Calculated properties

Within r2SCAN+rVV10, a surface Pd atom (bonded to 9 Pd, and to Ru of the adsorbate; 0.1 Å above the adsorbate-free surface's top heavy atom; one of 2 alike) beside intact adsorbed Ru(EtCp)2 on bare Pd(111) (coverage 0.95 per nm²) (remark: partly dissociated, with a bond stretched by over 18%) is found to have a smallest bond length d(Pd–Pd) of 2.71 Å, a length of the longest palladium–palladium bond of 2.84 Å and a bond length between surface Pd and adsorbate Ru of 2.68 Å.